{"compound": "CsCl-type SrCd", "method": "RPBE", "enthalpy of formation [eV/atom]": -0.3}
{"compound": "Ga3N2P", "space_group": "Amm2", "method": "PBE+D3(BJ)+SOC", "remark": "doubtful: it includes the strain energy of another functional's geometry", "enthalpy of formation [eV/atom]": 0.1}
{"compound": "SnGeC", "space_group": "Imm2, #44", "method": "PBEsol", "enthalpy of formation [eV/atom]": 0.6}
{"compound": "FeCo5", "space_group": "P-3m1, #164", "method": "PBEsol", "remark": "doubtful: it includes the strain energy of another functional's geometry", "enthalpy of formation [eV/atom]": 0.0}
{"compound": "GaAl2AsSb2", "space_group": "Pm", "method": "PBE", "enthalpy of formation [eV/atom]": -0.2}
{"compound": "PtSn4", "space_group": "P4/nbm, #125", "method": "MACE-MPA-0 (machine-learned potential)", "enthalpy of formation [eV/atom]": -0.3}
{"compound": "CoNi2Cu", "space_group": "P3m1, #156", "method": "PBE", "remark": "doubtful: it includes the strain energy of another functional's geometry", "enthalpy of formation [eV/atom]": 0.1}
{"compound": "LiPb", "space_group": "Fdd2, #43", "method": "PET-MAD-S 1.6 (machine-learned potential)", "enthalpy of formation [eV/atom]": -0.3, "experiment": "LiPb (β-brass type, Pm-3m): formation enthalpy = -61.2 kJ/mol, or -0.317 eV/atom (298 K)"}